Computed values

AuCu3-type YPt<sub>3</sub>, (001)-plane biaxial strain: -1% by GGA-PBEsol (remark: without LO-TO splitting) -> top zone-centre optical mode 209 cm^-1
ε-Ti2N (space group P42/mnm) by r²SCAN -> density of states N(E) averaged over approximately E<sub>F</sub> ± 0.2 eV 0.456 states/eV per atom
CaF2-type PtGa<sub>2</sub>, (110)-plane biaxial strain: +2% by LDA -> density of states N(E) averaged over approximately E<sub>F</sub> ± 0.2 eV 0.386 states/eV per atom, avg. Fermi velocity v<sub>F</sub> 10.16 10⁵ m/s, mean in-plane normal stress in the tension-positive convention 1.892 GPa
rubidium azide (RbN<sub>3</sub>) (space group #123), at 12 GPa by r²SCAN -> calculated energy band gap 4.13 eV